With r2SCAN on HSE06 geometries, we obtain for a Fe substitutional on B (FeB) in c-BN (charge 0, spin 5/2, about Td symmetry, nucleus: B with 4 N at 1.54 to 1.57 Å, 5.13 Å from the atom with the most spin, mean of 12 alike) a boron-11 quadrupole coupling constant (QCC) of 0.12 MHz and a spin density integrated over the atom's Voronoi cell of 0.002 electrons.
With HSE06, we obtain for Al on Si's site next to B on Si's site in Si2N2O (Cmc21) (charge 0, spin 1, about C1 symmetry, nucleus: B with 1 O at 1.44 Å and 3 N at 1.54 to 1.66 Å, part of the defect, 1.58 Å from the atom with the most spin) a boron-11 quadrupole coupling constant (QCC) of 0.90 MHz, a quadrupole asymmetry parameter of 0.69, a spin density integrated over the atom's Voronoi cell of -0.020 electrons, an atomic s spin population ρ$_{s}$ (PAW sphere) of -0.008 electrons and a p-projected spin magnetization within the atom's PAW sphere of -0.026 electrons.